With rev-vdW-DF2 on r²SCAN+rVV10 geometries, we obtain for the reaction Ge-Ge + H2 → Ge-H + H-Ge of one molecule with one Ge-Ge bond in GeSe in the amorphous state (at one 2.7 Å bond picked for a low transition state, with the attacked Ge bonded to 3 Se and 1 Ge, and the leaving Ge to 2 Se and 2 Ge at angles of 101°, 113° and 127° to the bond) (remark: not checked against measurements; a learned potential made the glass; other bonds change too) an energy of the molecule beside the bond before it reacts (relative to the free gas and the empty glass) of 0.45 eV.
Calculations on the reaction Ge-Se + H2S → Ge-SH + H-Se of one molecule with one Ge-Se bond in GeSe2 in the amorphous state (at one 2.36 Å bond picked as typical, with the attacked Ge bonded to 4 Se, and the leaving Se to 2 Ge at an angle of 102° to the bond) with r²SCAN on r²SCAN+rVV10 geometries (remark: not checked against measurements; a learned potential made the glass) yield an energy of the molecule beside the bond before it reacts (relative to the free gas and the empty glass) of 0.76 eV.